DFT results

the reaction (CH3)3CNH2* → CH3C(CH2)(CH3)NH2* + H* on Mo(110) precovered with 2.9 (CH3)3CN per nm², 1.75 nm² cell by harmonic transition-state theory on rev-vdW-DF2 (remark: this method missed its lab check on clean surfaces' barriers; may be too fast, as any rise to the separated fragments isn't counted) → log10 k<sub>fwd</sub> (s⁻¹) at 200 °C 5.6, log10 k<sub>fwd</sub> (s⁻¹) at 300 °C 6.8, log10 k<sub>fwd</sub> (s⁻¹) at 400 °C 7.6, log10 of the reactive sticking probability at 300 °C, assuming no blocking by the layer -8.1
elementary step (CH<sub>3</sub>)<sub>3</sub>CNH<sub>2</sub>* → CH<sub>3</sub>C(CH<sub>2</sub>)(CH<sub>3</sub>)NH<sub>2</sub>* + H* on PF<sub>3</sub>-covered Rh(111) with 3.0 preadsorbed PF<sub>3</sub> per nm², 1.01 nm² cell by harmonic transition-state theory on rev-vdW-DF2 (remark: this method missed its lab check on clean surfaces' barriers; may be too fast, as any rise to the separated fragments isn't counted) → log10 k<sub>fwd</sub> (s⁻¹) at 200 °C 4.9, log10 k<sub>fwd</sub> (s⁻¹) at 300 °C 6.2, log10 k<sub>fwd</sub> (s⁻¹) at 400 °C 7.1
reaction H<sub>2</sub>O* + F* → HF* + OH* on the Ir(100) surface by harmonic transition-state theory on r²SCAN+rVV10//rev-vdW-DF2 (remark: the same calculation in rev-vdW-DF2 missed its lab check on barriers; a lower minimum lies just before the saddle) → log10 of the forward rate constant in site⁻¹ s⁻¹ at 200 °C and unit coverages 13.0, log10 of the forward rate constant in site⁻¹ s⁻¹ at 300 °C and unit coverages 12.7, log10 of the forward rate constant in site⁻¹ s⁻¹ at 400 °C and unit coverages 12.4